formula & system & method & remark & result \\
\hline
TS for gas-phase activation of CH₃OH by IrCl₃ via oxidative addition to form IrH(CH₃O)Cl₃ & triplet PES & ωB97X-D3(BJ) & - & magnitude of the imaginary frequency 1367 cm-1; total Hirshfeld charge on the first reactant's atoms -0.12 e; net spin population on the first reactant's atoms 1.73 \\
H interstitial in amorphous In-Ga-Zn-O (In:Ga:Zn = 2:3:1) & Fermi level at the conduction band minimum, against ½H2 & DD-PBE0 & a learned potential made the glass; the activation energy is too high, to judge by measurements & standard deviation over samples of the lowest formation energy plus long-range migration barrier (charge +1) 0.12 eV \\